Computed values

Within GGA-PBE, a Sn(In) center in ScInSi2O7 (C2) (1 in 4) (remark: doubtful: it includes the strain energy of another functional's geometry) is found to have a substitutional energy of 1.42 eV. P substituting for Se (site 2 of 5) in Na2Ge2Se5 (Cmcm) (1 in 20) was studied in GGA-PBEsol (remark: doubtful), where its substitutional energy equals 2.18 eV. An Y(Hf) center in HfNb3C4 (R-3m) (1 in 4) was studied in GGA-PBE, where its substitutional energy equals 1.56 eV. Within SevenNet-0 (machine-learned potential), a Nb(Zr) center in HfZr (P-6m2) (under +2% of biaxial strain in the (0001) plane, 1 in 18) is found to have a substitutional energy of 0.35 eV. A Br(Se) center (next to 3 Nb) in VNbSe2S2 (P3m1) (1 in 8) was studied in PET-OMat-S (machine-learned potential) (remark: doubtful: it includes the strain energy of another functional's geometry), where its substitutional energy equals -0.24 eV. Within GGA-PBEsol, a Ga(Sn) center (site 1 of 2) in Sn3GeO8 (Cmmm) (1 in 6) (remark: doubtful: it includes the strain energy of another functional's geometry) is found to have a substitutional energy of 1.46 eV. Within GGA-PBEsol, a Zn(Al) center (next to 6 Al and 8 Ru) in Ru2Al3 (I4/mmm) (1 in 15) is found to have a substitutional energy of 1.42 eV. Within GGA-PBE, a Ga(Sn) center in Sn3SiC4 (P-43m) (1 in 12) (remark: doubtful) is found to have a substitutional energy of 0.09 eV.